DFT results

compound & method & metal–substrate distance [Å] \\
\hline
Pt(111) on Sc$_2$Si$_2$O$_7$(110) & r2SCAN+rVV10 & 2.13 \\
Ag(111) on B-terminated MgB$_2$(0001) & r2SCAN+rVV10 & 2.07 \\
Rh(111) on LaInO$_3$(010) & r2SCAN+rVV10 & 1.75 \\
Sr(111) on Li$_2$O(111) & r2SCAN+rVV10 & 3.06 \\
Rh(001) on AlN(11−20) (wurtzite structure) & r2SCAN+rVV10 & 2.02 \\
Ag(111) on Al-terminated LiAlO$_2$(101) & r2SCAN+rVV10 & 1.98 \\
Pt(111) on ZrSi(210) & r2SCAN+rVV10 & 1.58 \\
Cu(111) on Y$_2$Si$_2$O$_7$(111) & r2SCAN+rVV10 & 1.99 \\